Calculated properties

formula  symmetry  theory  result
C11H15CuN3O5  #2  r2SCAN+rVV10  nearest-neighbour H–O distance 0.99 Å; nearest-neighbour N–H distance 1.01 Å; nearest-neighbour H–C distance 1.08 Å; nearest-neighbour C–O distance 1.24 Å; nearest-neighbour N–C distance 1.29 Å; NN C–C separation 1.38 Å
L21 InAu2Nd  -  DFT-r2SCAN  shear modulus G 18.9 GPa; Young's modulus E 53.0 GPa; Poisson's coefficient ν 0.40; density 12.2 g cm⁻³; bulk modulus B 92.9 GPa; A^U 0.06
Zn5CuPd2Mg2  #127  DFT-r2SCAN  plasma frequency 5.56 eV; rms Fermi velocity ⟨v_F²⟩^(1/2) 7.78 ×10⁵ m/s; ρ0 × λ 13.6 ×10⁻¹⁶ Ω m²; minimum plasma energy ħω_p 5.36 eV; largest principal plasma frequency 5.94 eV; ρλ product along the best axis 12.6 ×10⁻¹⁶ Ω m²
TiZnCdO4  #63  DFT-r2SCAN  energy separation between the two highest valence bands 0.04 eV
BaMg5Si3  Cmcm  DFT-r2SCAN  electronic density of states at the Fermi level N(EF) 0.025 per eV per atom
MnGe  #194  DFT-r2SCAN  EFG Vzz (Mn) -4.59 ×10²¹ V/m²; quadrupole asymmetry parameter for manganese 0.00; absolute value of the nuclear quadrupole coupling constant of manganese 36.6 MHz; maximum manganese nuclear quadrupole resonance (NQR) frequency 11.0 MHz; EFG Vzz (Ge) -1.77 ×10²¹ V/m²; quadrupole asymmetry parameter for germanium 0.06
MnCuRbBr6  #5  DFT-HSE06  calculated smallest direct gap 1.40 eV
MnK3O4  #121  r2SCAN+U  conduction-band effective mass parallel to the ab plane 5.0 mₑ; c-axis electron effective mass 11 mₑ
VNbMg30O32  #123  r2SCAN+U  ΔE_hull 50 meV atom⁻¹; density 3.80 g cm⁻³
SnY6Sb5  #12  r2SCAN+rVV10  avg. Bader vol. (Y) 17.0 Å³; avg. Bader vol. (Sn) 42.2 Å³; avg. Bader vol. (Sb) 42.1 Å³
TaSc5  #38  DFT-r2SCAN  EFG Vzz (Ta) -16.1 ×10²¹ V/m²; quadrupole asymmetry parameter for tantalum 0.23; absolute value of the nuclear quadrupole coupling constant of tantalum 1236 MHz; maximum tantalum nuclear quadrupole resonance (NQR) frequency 264 MHz
CeFe4Sb12  Im-3  DFT-r2SCAN  Ce 5d PDOS at EF (states/eV/Ce atom) 0.098; Ce 4f PDOS at EF (states/eV/Ce atom) 0.50; Fe 3d PDOS at EF (states/eV/Fe atom) 0.51; Sb 5s PDOS at EF (states/eV/Sb atom) 0.008; Sb 5p PDOS at EF (states/eV/Sb atom) 0.070